DFT results

H2 adsorbed on a full inhibitor layer of (dimethylamino)trimethylsilane (bound by SiMe3(NMe2) + H* → SiC3H9* + C2H7N; 0.7 per nm²) on methyl-functionalized amorphous SiO$_2$ (model of SiOCH) with 2.8 Si-CH$_3$/nm² and 1.4 OH/nm² (1.45 nm² cell) was studied in ωB97M-V//r2SCAN+rVV10 (remark: r2SCAN+rVV10 missed its lab check on layers' densities and losses; one patch of a glass that a learned potential made; the slab may have a lower form), where its molecular ΔE$_{ads}$ (negative for binding) equals -0.04 eV.

aqueous [Ru(NH3)(OH)(H2O)4]⁺ (octahedral, singlet) was studied in B3LYP-D4/C-PCM with no outer waters, where its Ru–NH3 bond length equals 2.100 Å, its Ru–OH distance equals 2.075 Å, its min. Ru–water bond length equals 2.154 Å and its maximum Ru–O(water) bond length equals 2.219 Å.

Within r2SCAN ΔSCF on r2SCAN+rVV10 geometries, a Cl atom (bonded to Hf; one of 4 alike) of intact adsorbed HfCl4 on AlN(10$\bar{1}$0) with 1 ML of NH$_2$ on Al and 1 ML of H on N (1 ML = one per top-layer atom of that element) (coverage 1.08 per nm²) (remark: its lab check passed, but had no case like this) is found to have a Cl 2p3/2 BE (vs. E$_{vac}$ of the adsorbate-free surface, one-point calibration to experiment) of 202.48 eV.

the reaction SiCl3N(CH3)2* → SiCl2N(CH3)2* + Cl* on Si-terminated ZrSi2(021) (axes c < a < b) was studied in rev-vdW-DF2, where its length of the breaking Si-Cl bond in the transition state equals 2.17 Å, its ν$_{imag}$ of the transition state (magnitude, slab frozen) equals 83 1/cm, its Bader charge on the adsorbate in the transition state (net) equals -0.24 e and its zero-point energy correction to the forward activation energy equals -0.04 eV.

A C atom (in C6H18N3Si; bonded to 3 H and N; C-N 1.45 Å; one of 5 alike) of reacted SiH(NMe2)3 (split into C6H18N3Si (on O and Zn) and H (on Ga)) on pristine surface of amorphous InGaZnO$_4$ (coverage 0.86 per nm²) was studied in HSE06 ΔSCF on r2SCAN+rVV10 geometries (remark: its lab check passed, but had no case like this; one small patch, and a learned potential made the glass; other products may be lower), where its C 1s BE (vs. E$_{vac}$ of the adsorbate-free surface, one-point calibration to experiment) equals 291.86 eV.

the gas-phase dissociative electron attachment e⁻ + Hacnac → CH3NHC(CH)CH3 + CH3CO⁻ (parent molecule: 4-methylamino-3-penten-2-one) was studied in r2SCAN-D4//ωB97X-D3(BJ) (remark: not checked against measurements), where its thermodynamic threshold energy at 0 K equals 4.21 eV.

Within r2SCAN meta-GGA, Si substituting for Ni at the coincidence interface of NiAl(110) with bcc Ta(110) (substituting on the most compressed Ni site, one solute atom per 0.70 nm², matched at 2:3 surface cells, rotated by 0°, Ta strained by 0.1% and 0.1%) (remark: not checked against measurements; an idealized interface, with no sites tried inside the Ta; a lower, rearranged form isn't counted) is found to have a bulk-to-segregation-site energy difference for the solute, substitutional in bulk NiAl as reference (negative = exothermic segregation) of 0.04 eV.

Within LDA on r2SCAN+rVV10 geometries, a shorted capacitor of wurtzite AlN (0001) between Au(111) electrodes (8 cation planes thick, fcc Au strained to fit the film, abrupt single-domain model) (remark: not checked against measurements; the electrode is strained by up to 6.6%) is found to have an E$_z$ in the film (+z along the out-of-plane polarization) of -6.1 MV/cm.

the aqueous equilibrium [Al(H2O)6]³⁺ + C4H4O6²⁻ ⇌ [Al(C4H4O6)(H2O)4]⁺ + 2 H2O (ligand, in any protonation state: L-tartrate) was studied in ωB97M-V/SMD//B3LYP-D4 with 12 explicit outer waters plus a DLPNO-CCSD(T) correction found without them (remark: the same calculation in ωB97M-V/SMD missed its lab check; the method's mean absolute error on like measurements is 2.3 log units), where its decadic logarithm of the complexation constant at 25 °C equals 8.2.

Within DD-r2SCAN, silicon incorporated on the zirconium sublattice (Si$_{Zr}$) in monoclinic ZrO$_2$ (net spin 0 μB at charge 0 and 1 μB at charge -1, in a metastable form at charge -1) is found to have an acceptor level (0/-1) above E$_v$ of 5.59 eV and an acceptor level (0/-1) below E$_c$ of 0.42 eV.

the reaction IrF6* + H* → IrF5* + HF* on Ir(111) was studied in harmonic transition-state theory on RPBE//rev-vdW-DF2 (remark: the saddle is only one stage's, and another may be higher; DFT didn't follow the whole path), where its log10 of the forward reaction rate per site in s⁻¹ at unit coverages and 200 °C equals 0.3, its log10 of the forward reaction rate per site in s⁻¹ at unit coverages and 300 °C equals 2.5, its log10 of the forward reaction rate per site in s⁻¹ at unit coverages and 400 °C equals 4.0 and its 300 °C reverse rate constant per site at unit coverages, log10(k/s⁻¹) equals -3.1.

Within r2SCAN meta-GGA, Cu (space group Fm$\bar{3}$m) (under a constant hydrostatic pressure of 4 GPa, in tension along [100], other stresses relaxed, stress and strain counted from the hydrostatic state) (remark: past the first instability in r2SCAN) is found to have a spacing of the Cu-Cu neighbours stretched most by the load at 25% strain in tension of 2.776 Å, a spacing of the Cu-Cu neighbours stretched most by the load at 27.5% strain in tension of 2.809 Å, a spacing of the Cu-Cu neighbours stretched most by the load at 30% strain in tension of 2.843 Å, a spacing of the Cu-Cu neighbours stretched most by the load at 32.5% strain in tension of 2.877 Å, a spacing of the Cu-Cu neighbours stretched most by the load at 35% strain in tension of 2.912 Å and a spacing of the Cu-Cu neighbours stretched most by the load at 37.5% strain in tension of 2.947 Å.

The band of the O-H stretch of hydrogen-bonded OH bonded to two Al and Mo (the lower in wavenumber of 2 such; one mode per cell) at the reacting site after the step O-H* + MoOCl4 → O-MoOCl3* + HCl on hydroxylated α-Al$_2$O$_3$(0001) surface with 15.3 bridging OH groups per nm² (1.4 nm² cell) was studied in r2SCAN+rVV10 (remark: not checked against measurements; the product may have lower forms), where its integrated IR absorption intensity per cell, polarised along the surface normal equals 2.8 km/mol.

Migration of the copper interstitial in Ta (space group Im$\bar{3}$m) was studied in r2SCAN meta-GGA, where its q$_{Bader}$(Cu) at the transition state equals -1.16 e, its local magnetic moment on Cu in the transition state equals 0.0 Bohr magnetons, its transition-state relaxation volume equals 18.7 Å^3 and its shortest Cu–Ta separation in the transition-state geometry equals 2.27 Å.

Within transition-state theory on optB88-vdW//r2SCAN+rVV10, the reaction OH* + iPrOH → OiPr* + H2O (iPrOH = isopropanol) on a-HfO$_2$ with a surface OH coverage of 6.7 per nm² (1.19 nm² cell, gas at 10 Pa) (remark: r2SCAN+rVV10 missed its lab check on sticking probabilities; one patch of a glass that a learned potential made) is found to have a log10(net TOF / s⁻¹) at 150 °C, without competing reactions of 3.9, a log10(net TOF / s⁻¹) at 250 °C, without competing reactions of 4.2, a log10(net TOF / s⁻¹) at 350 °C, without competing reactions of 4.0 and a log10(net TOF / s⁻¹) at 450 °C, without competing reactions of 3.9.

A Ga atom (bonded to 4 O at 1.80 to 1.85 Å) in amorphous oxide with a metal composition of In:Ga:Zn = 2:2:1 (defect-free, quenched sample 2) was studied in LAK on r2SCAN geometries (remark: such values missed their lab check; a learned potential made the glass), where its ⁷¹Ga quadrupole coupling constant (C_Q) equals -15.1 MHz.

Within r2SCAN+rVV10//rev-vdW-DF2, Mo(CH$_3$)Br$_3$* → MoBr$_3$* + CH$_3$* on Mo(110) (remark: the same calculation in rev-vdW-DF2 missed its lab check; the path may rise further; only an estimate, as no saddle converged; a reactant or product has no intact minimum; further bonds break past the saddle) is found to have a forward barrier E$_a$,fwd, referenced to the adsorbed reactant of 0.04 eV.

Within r2SCAN+rVV10, one Zn atom on free-standing monolayer h-BN with a single B vacancy whose 3 rim atoms are replaced by O (remark: this method missed its lab check) is found to have an E$_{bind}$ at the most favourable binding site, free-atom reference, positive when bound of 0.17 eV, a transition-state energy for penetration relative to the free atom of 4.91 eV, an E$_f$ at the lowest-energy site (μ_Zn = bulk Zn) of 1.51 eV, an energy relative to bulk Zn at the transition state for passing through of 6.60 eV, a relative energy of the deepest site (zero: adatom on pristine sheet) of -0.03 eV and a ΔE$_{TS}$ for passing through the sheet (ref. adatom on pristine sheet) of 5.06 eV.

an isolated pair of neutral V and As atoms (lowest electronic state found) was studied in scalar-relativistic r2SCAN, where its energy gap between the two lowest electronic configurations found at 1.6 Å equals 0.33 eV, its energy gap between the two lowest electronic configurations found at 1.8 Å equals 0.82 eV and its energy gap between the two lowest electronic configurations found at 2 Å equals 0.71 eV.

Within r2SCAN-D4//ωB97X-D3(BJ), the homogeneous gas reaction in which AlF$_3$ and SiH$_2$Cl$_2$ swap ligands to yield AlClF$_2$ and SiH$_2$ClF (remark: not checked against measurements) is found to have a H(products) − H(reactants) at 298 K of -22.6 kJ mol⁻¹.

Within B2GP-PLYP-D3(BJ)//ωB97X-D3(BJ), the removal of one hydrogen atom from an isolated AsHCl$_2$ molecule to leave AsCl$_2$ (remark: not checked against measurements) is found to have a BDE(0 K) of 2.67 eV.

a freestanding anatase (I41/amd) TiO$_2$ (001) slab with 6 cation layers (in-plane lattice relaxed, with areas as cut, bare) was studied in r2SCAN+rVV10 (remark: not checked against measurements), where its mean cation Bader charge Q$_B$ in cation layer 1 from the surface, averaged over the upper and lower faces equals 2.31 e, its mean cation Bader charge Q$_B$ in cation layer 2 from the surface, averaged over the upper and lower faces equals 2.34 e and its mean cation Bader charge Q$_B$ in cation layer 3 from the surface, averaged over the upper and lower faces equals 2.34 e.

Pyridine adsorbed on dimerized Si(100)-(2×1) surface saturated with one H atom per dimer atom (1.18 nm² cell, gas at 10 Pa) was studied in transition-state theory on ωB97M-V//r2SCAN+rVV10 (remark: not checked against measurements), where its common logarithm of the fraction of sites occupied by the intact molecule at equilibrium at 250 °C, disregarding reactions equals -8.9.

Within DFT (PBEsol), Pca2₁ Hf$_{0.5}$Zr$_{0.5}$O$_2$ with 6.25% Ge on the cation sites ((001) film at +1% biaxial strain, one quasi-random Hf15Zr15Ge2O64 cell, uniform polarization reversal through the tetragonal structure) (remark: not checked against measurements; the tetragonal structure is distorted) is found to have an energy difference between the reversed and initial states at fixed dopant positions of 8.1 meV per formula unit and a P$_s$ = ΔP/2 along the c axis of 41.8 μC/cm².

The etch step *RuO2 + *Cl → RuO2Cl(g) (the Ru is an adatom, and takes Cl from the terrace) on Ru(0001) with 6.0×10¹⁴ Cl/cm² on its terrace (1.01 nm² cell) was studied in RPBE//r2SCAN+rVV10 (remark: not checked against measurements; the open-shell product is less sure), where its overall reaction energy to the desorbed products equals 2.20 eV, its energy to desorb the gaseous product equals 1.81 eV and its energy cost of releasing the gaseous product from its lowest adsorbed form found equals 2.22 eV.

Mn substituting for Al at the Σ5 (310)[001] symmetric tilt grain boundary in CsCl-type RhAl (one solute atom per 0.84 nm²) was studied in RPBE (remark: not checked against measurements), where its ΔW$_{sep}$ per solute atom (Rice-Wang), solute at the most stable site of either fracture surface, negative for embrittlement equals 0.07 eV.

Hydrogen in an interstitial position (H$_{i}$) in diamond (C) (charge 0, spin 1/2, about D3d symmetry, nucleus: C with 4 C at 1.52 to 1.55 Å, 2.29 Å from the atom with the most spin, mean of 6 alike) was studied in HSE06 hybrid DFT, where its smallest-magnitude principal component of the carbon-13 HFC tensor equals 17.6 MHz, its ¹³C hyperfine tensor eigenvalue with the second-largest absolute value equals 18.0 MHz, its ¹³C hyperfine tensor eigenvalue with the largest absolute value equals 23.0 MHz and its core spin-polarisation contribution to the ¹³C Fermi contact term equals -0.99 MHz.

gaseous WO2(NEtMe)2⁺ (doublet, cation of: bis(ethylmethylamido)dioxotungsten) was studied in ωB97X-D3(BJ), where its Hirshfeld partial charge on tungsten equals 0.84 e, its net charge on each O atom from Hirshfeld population analysis equals -0.31 e, its least positive Hirshfeld charge on one ethylmethylamido ligand equals 0.24 e, its most positive Hirshfeld charge on one ethylmethylamido ligand equals 0.54 e, its W Hirshfeld spin population equals -0.07 and its Hirshfeld N$_α$ − N$_β$ for each O atom equals 0.02.

La on Be's site in wurtzite BeO (space group P63mc) (with the pure elements as reservoirs) was studied in r2SCAN with HSE06 band edges (remark: not checked against measurements), where its formation energy for E$_F$ in the middle of the band gap equals 5.94 eV and its thermodynamically stable charge state at E$_F$ = E$_{VBM}$ + E$_g$/2 equals 1 e.

Within optB88-vdW//rev-vdW-DF2, the overall reaction TiF$_4$(g) + 4 SiH$_4$(g) = TiSi$_2$(s) + 2 SiF$_2$(g) + 8 H$_2$(g) (remark: this method missed its lab check, putting depositions too far uphill) is found to have a reaction energy without zero-point or thermal corrections of 1.90 eV, a reaction free energy at 200 °C with each gas at 1 bar of -1.14 eV, a reaction free energy at 300 °C with each gas at 1 bar of -1.71 eV and a reaction free energy at 400 °C with each gas at 1 bar of -2.30 eV.

Within optB88-vdW//rev-vdW-DF2, the reaction BC* → B* + C* on Ni/Si-terminated NiSi(111) (remark: the same calculation in rev-vdW-DF2 missed its lab check) is found to have a forward barrier E$_a$,fwd, referenced to the adsorbed reactant of 1.38 eV.